First-principles data

Sr₃Al₂S₆ (No. 139) / HISS / theoretical band gap: 1.1 eV
ordered Hg₀.₂Zn₀.₈S₀.₂Se₀.₈ (No. 160), under biaxial strain of -1% in the (101̄0) plane / MACE-MPA-0 (machine-learned potential) / energy relative to the unstrained cell: 1.475 meV/atom / mean in-plane stress, positive in tension: -0.978 GPa
MgCu₅ (No. 65) / DFT-r2SCAN / formation energy: 0.0 eV per atom
CaCo₂Si₂N (No. 139) / DFT-HSE06 / bulk modulus: 157 GPa
ordered EuMgSi₀.₅Ge₀.₅ (No. 26) / LDA+U / theoretical band gap: 0.0 eV
Cd₃SnSe₂Te₂ (No. 42) / DFT (LDA) (remark: doubtful: it includes the strain energy of another functional's geometry) / formation energy: -0.3 eV per atom
mercury indium selenide (No. 82) / DFT (LDA) / formation energy: -0.4 eV per atom
InGa2P2As (I-4m2), +2.4% biaxial strain in the (001) plane / PET-OMat-S (machine-learned potential) / energy relative to the unstrained cell: 8.017 meV/atom / mean in-plane stress, positive in tension: 2.188 GPa